Calculations on Al$_{2}$HfCN$_{2}$ (#139) with SevenNet-l3i5 (machine-learned potential) (remark: without LO-TO splitting) yield a top zone-centre optical mode of 825 cm⁻¹.